formula	space group	case	method	remark	result
barium nickel chloride BaNi₂Cl₆	P1̄	-	r2SCAN+U	-	volume 26.0 Å³ per atom
strontium copper scandium fluoride SrCuScF₆	P3̄1c	-	DFT (r2SCAN)	-	volume 15.3 Å³ per atom
copper aluminum oxide Cu₃AlO₆	P3̄m1	-	DFT (r2SCAN)	-	volume 9.9 Å³ per atom
ZnAlPO	P1	-	r2SCAN+rVV10	-	density 3.79 g/cm³; energy above competing phases 118 meV/atom; cohesive energy 4.47 eV/atom
lanthanum zinc nickel sulfide La₂ZnNiS₅	Pnma	-	r2SCAN+rVV10	-	formation energy -1.69 eV per atom
chromium iron phosphide CrFe₂P₃	P2₁/c	(100)-oriented surface	DFT (r2SCAN)	-	surface energy 1.51 J/m²
niobium vanadium sulfide NbV₃S₈	Cm	-	DFT (r2SCAN)	-	density 3.57 g/cm³; energy above competing phases 36 meV/atom; cohesive energy 4.74 eV/atom
BeGe2P2	P-4m2	-	r2SCAN+rVV10	-	magnetic moment 0.00 μB per atom
bismuth gallium titanium sulfide BiGaTiS₅	P1̄	-	r2SCAN+rVV10	-	theoretical band gap 0.60 eV
calcium magnesium telluride CaMgTe₂	P3m1	-	AFQMC on cohesion (against r2SCAN+rVV10)	-	correction by AFQMC to the cohesive energy -0.22 eV per atom
gold gallium titanium sulfide AuGaTiS₄	P2₁/c	-	r2SCAN+rVV10	-	volume 21.1 Å³ per atom
Hf₂TeBr₂	P6₃/mmc	-	DFT (r2SCAN)	without spin-orbit coupling	theoretical band gap 0.00 eV